Computed values

r2SCAN predicts that a substitutional strontium atom in diamond cubic silicon (Fd-3m, no. 227) (charge +1, 1 unpaired electron, Sr relaxed off the site) (remark: rough, as its spin state depends on the k-points) has a d(Sr–Si) for the 2 closest Si neighboring Sr or its starting site of 2.90 Å and a strontium–silicon separation for the 3rd to 4th closest Si atoms in the combined coordination environment of Sr and its starting site of 3.07 Å.